Simulation summary

* Th₂In (I4/mcm, #140): r2SCAN L* 87, redness (a*) -3, CIELAB b* 1, C* 3
* Y₂Te₅O₁₃ (P1̄, #2): r2SCAN+rVV10 shifted to the HSE06 gap long-wavelength refractive index 2.07, high-frequency relative permittivity 4.30, refractive index at 589 nm 2.13, Δn (long-wavelength limit) 0.064, birefringence Δn at 589 nm 0.073, V-number 25